First-principles data

We ran r²SCAN on Co2VSi (Fm-3m, #225) and found that its volumetric mass density is 7.34 g/cc, its energy above the convex hull of competing phases is -54 meV per atom, its cohesive energy of the solid is 5.15 eV atom⁻¹ and its density of states at the Fermi energy is 0.66 per eV per atom.
When Cs2CuAlCl5F (P-1, #2) is calculated with r²SCAN, the volumetric mass density is 2.78 g/cc, the energy above the convex hull of competing phases is 52 meV per atom and the cohesive energy of the solid is 3.66 eV atom⁻¹.
When ZnZrSe2S (P-3m1, #164) is calculated with r²SCAN, the volumetric mass density is 4.65 g/cc, the energy above the convex hull of competing phases is 79 meV per atom and the cohesive energy of the solid is 4.30 eV atom⁻¹.
When magnesium ditantalate (Pbcn, #60) is calculated with r²SCAN, the volumetric mass density is 7.84 g/cc, the energy above the convex hull of competing phases is -47 meV per atom and the cohesive energy of the solid is 6.99 eV atom⁻¹.
When NaBiSe2 (I41/amd, #141) is calculated with r2SCAN+rVV10, the volumetric mass density is 6.25 g/cc, the energy above the convex hull of competing phases is 33 meV per atom and the cohesive energy of the solid is 3.09 eV atom⁻¹. As measured, NaBiSe2 (NaCl type, disordered cations, Fm-3m) has a density of 6.4 g/cm³ (powder, pycnometer).
We ran r2SCANh on Be15In2Ge15N32 (P1) and found that its volumetric mass density is 5.21 g/cc and its energy above the convex hull of competing phases is 46 meV per atom.
When K2Zr4O3N3 (P-3m1, #164) is calculated with r²SCAN, the volumetric mass density is 5.40 g/cc, the energy above the convex hull of competing phases is 88 meV per atom, the cohesive energy of the solid is 6.18 eV atom⁻¹ and the density of states at the Fermi energy is 0.22 per eV per atom.
When Na2Pd6SiH (Fm-3m, #225) is calculated with r²SCAN, the volumetric mass density is 7.69 g/cc, the cohesive energy of the solid is 3.71 eV atom⁻¹ and the density of states at the Fermi energy is 0.181 per eV per atom.
When YNiB4 (Pbam, #55) is calculated with r²SCAN, the volumetric mass density is 5.50 g/cc, the energy above the convex hull of competing phases is 63 meV per atom, the cohesive energy of the solid is 6.16 eV atom⁻¹ and the density of states at the Fermi energy is 0.29 per eV per atom.
When Cu4Si5O12 (I-4, #82) is calculated with r²SCAN, the volumetric mass density is 1.99 g/cc, the energy above the convex hull of competing phases is 129 meV per atom and the cohesive energy of the solid is 5.65 eV atom⁻¹.
When rhombohedral Bi2Se3 (R-3m) is calculated with r2SCAN+rVV10, the volumetric mass density is 7.48 g/cc, the energy above the convex hull of competing phases is -72 meV per atom and the cohesive energy of the solid is 3.08 eV atom⁻¹. Measurements on it find a density of 7.68 g/cm³ (paraguanajuatite, single crystal) and a cohesive energy of 2.62 eV per atom (heats of formation).
When ZrNb2C3 (Immm) is calculated with r²SCAN, the volumetric mass density is 7.35 g/cc, the energy above the convex hull of competing phases is 16 meV per atom, the cohesive energy of the solid is 7.67 eV atom⁻¹ and the density of states at the Fermi energy is 0.31 per eV per atom.